Formula  Space group  System  Theory  Remark  ΔE<sub>f</sub> [eV]
monoclinic S1 Se1 Zr1  P2/m, No. 10  neutral V<sub>Zr</sub> defect (next to 2 S and 4 Se), 24-atom cell, μ<sub>i</sub> = μ<sub>i</sub>(pure element)  r2SCAN+D3(BJ)  -  7.66
Ba4SbTe2Br  I4/mmm  neutral Sb vacancy, 40-atom cell, from the pure elements  HSE  doubtful: it includes the strain energy of another functional's geometry  3.48
trigonal Pb6 S2 Se3 Te1  P-3m1, No. 164  neutral V<sub>S</sub> defect, 36-atom cell, μ<sub>i</sub> = μ<sub>i</sub>(pure element)  GGA-PBEsol  -  2.02
orthorhombic Au1 Br3 Fr4  Cmmm, No. 65  neutral V<sub>Br</sub> defect (site 2 of 2), 32-atom cell, μ<sub>i</sub> = μ<sub>i</sub>(pure element)  r2SCAN+rVV10  -  4.36
tetragonal Pd6 Sc1 Ti1  P4/mmm, No. 123  neutral Pd<sub>Ti</sub> defect, 32-atom cell, μ<sub>i</sub> = μ<sub>i</sub>(pure element)  HSE  doubtful: it includes the strain energy of another functional's geometry  3.24
tetragonal Al2 Bi1 Pd9  P4/mmm, No. 123  neutral V<sub>Pd</sub> defect (site 1 of 4), 48-atom cell, μ<sub>i</sub> = μ<sub>i</sub>(pure element)  GGA-PBEsol  -  0.75
monoclinic As5 B2 Ga2 In1  Cm, No. 8  neutral V<sub>As</sub> defect (site 1 of 5), 30-atom cell, μ<sub>i</sub> = μ<sub>i</sub>(pure element)  GGA-PBEsol  doubtful: it relaxed to a cell whose proportions differ from the given one's by over 8%  0.32
monoclinic Ag1 Al5 Ga2  C2/m, No. 12  neutral V<sub>Ga</sub> defect, 32-atom cell, μ<sub>i</sub> = μ<sub>i</sub>(pure element)  PET-OMAD-S (machine-learned potential)  -  0.46
GeSi8C  Imm2  neutral Ge interstitial, 50-atom cell, from the pure elements  PET-OMAD-S (machine-learned potential)  -  -0.23
Ag11CuSn3Sb  Pmm2  neutral Sb-on-Ag antisite (site 5 of 6), 32-atom cell, from the pure elements  SevenNet-l3i5 (machine-learned potential)  -  0.66
Ti2MnIr2CoAl2  P-4m2  neutral Co-on-Mn antisite, 32-atom cell, from the pure elements  MACE-MPA-0 (machine-learned potential)  -  -0.34
rhombohedral La8 Sb3 Sn1 Te4  R-3m, No. 166  neutral B<sub>i</sub> defect, 32-atom cell, μ<sub>i</sub> = μ<sub>i</sub>(pure element)  PET-OMAD-S (machine-learned potential)  doubtful: it relaxed to a cell whose proportions differ from the given one's by over 8%  1.46
rhombohedral Cd5 Pb1 Se6  R3, No. 146  neutral V<sub>Se</sub> defect (site 3 of 4), 24-atom cell, μ<sub>i</sub> = μ<sub>i</sub>(pure element)  GGA-PBEsol  -  2.30
orthorhombic C4 Si3 Ta1  Amm2, No. 38  neutral Li<sub>i</sub> defect, 32-atom cell, μ<sub>i</sub> = μ<sub>i</sub>(pure element)  SOGGA  doubtful: it includes the strain energy of another functional's geometry  0.97
VAl12  Im-3  neutral Al vacancy, 52-atom cell, Al-rich  DFT-LDA  doubtful: it includes the strain energy of another functional's geometry  1.71
monoclinic Cd1 Li1 Rb1 S2  C2/m, No. 12  neutral V<sub>S</sub> defect (5-fold site), 30-atom cell, μ<sub>i</sub> = μ<sub>i</sub>(pure element)  TM  doubtful: it includes the strain energy of another functional's geometry  3.08
trigonal N6 Ti1 Zr5  P-3m1, No. 164  neutral V<sub>N</sub> defect (site 2 of 3), 36-atom cell, μ<sub>i</sub> = μ<sub>i</sub>(pure element)  DFT-LDA  doubtful: it includes the strain energy of another functional's geometry  3.58
SrRu2GeAs  I4mm  neutral Sr vacancy, 25-atom cell, from the pure elements  r2SCAN+SOC  doubtful: it includes the strain energy of another functional's geometry  3.83
cubic Ba2 H6 Ru1  Fm-3m, No. 225  neutral V<sub>Ba</sub> defect, 36-atom cell, μ<sub>i</sub> = μ<sub>i</sub>(pure element)  MACE-MPA-0 (machine-learned potential)  -  4.13
rhombohedral As2 B4 P1 Sb1  R3m, No. 160  neutral Sb<sub>P</sub> defect, 32-atom cell, μ<sub>i</sub> = μ<sub>i</sub>(pure element)  r²SCAN  -  1.57
orthorhombic Mo1 Re1 S8 V2  Pmm2, No. 25  neutral v<sub>S</sub> defect (next to 2 Mo and 1 V), 24-atom cell, μ<sub>i</sub> = μ<sub>i</sub>(pure element)  r²SCAN  doubtful: it includes the strain energy of another functional's geometry  2.64
tetragonal Mg1 Pt6 Sn1  P4/mmm, No. 123  neutral V<sub>Pt</sub> defect (next to 2 Mg, 8 Pt and 2 Sn), 32-atom cell, μ<sub>i</sub> = μ<sub>i</sub>(pure element)  r²SCAN  -  1.26
orthorhombic Cu1 Rb2 S4 Ta1  Fddd, No. 70  neutral V<sub>Rb</sub> defect, 32-atom cell, μ<sub>i</sub> = μ<sub>i</sub>(pure element)  BEEF-vdW  doubtful: it includes the strain energy of another functional's geometry  3.38
monoclinic In3 N7 Sc3 Y1  Cm, No. 8  neutral Y<sub>Sc</sub> defect (site 2 of 3), 42-atom cell, μ<sub>i</sub> = μ<sub>i</sub>(pure element)  SCAN+rVV10  doubtful: it includes the strain energy of another functional's geometry  0.35